Simulation summary

compound	space group	theory	result
CoV3S8	P63mc	r²SCAN	number of electrons in occupied 3d states per Co atom 7.6; centre of gravity of the occupied Co 3d states with respect to the Fermi energy -2.12 eV; number of electrons in occupied 3d states per V atom 3.7; centre of gravity of the occupied V 3d states with respect to the Fermi energy -2.81 eV; number of electrons in occupied 3p states per S atom 4.4; centre of gravity of the occupied S 3p states with respect to the Fermi energy -3.44 eV
Fe4Ca3P4	I-43m	r²SCAN	B_0 73 GPa
BiSnSc4N2	P-6m2	r²SCAN	mean Bader charge on scandium atoms 1.57 e; mean Bader charge on tin atoms -1.15 e; mean Bader charge on bismuth atoms -1.00 e; mean Bader charge on nitrogen atoms -2.07 e
Co(C4H6N8)(N3)2	P-1	r2SCAN+rVV10	number of electrons in occupied 3d states per Co atom 7.3; barycentre of the filled part of the Co 3d band referenced to the valence band edge E_v -2.03 eV; number of electrons in occupied 2p states per C atom 2.5; barycentre of the filled part of the C 2p band referenced to the valence band edge E_v -6.94 eV; number of electrons in occupied 2p states per N atom 2.9; barycentre of the filled part of the N 2p band referenced to the valence band edge E_v -5.47 eV
SbTe2	P-3m1	r2SCAN+rVV10	nearest-neighbour Sb–Te distance 3.02 Å
U2PaK3As6	C2/m	r2SCAN+rVV10	V/N 29 Å^3/atom
Ti5S8	Pm	HSE06	maximum absolute local magnetic moment on Ti (atomic-sphere integration) 0.86 Bohr magnetons
AmFrBr6	R-3m	HSE06	calculated E_g 0.7 eV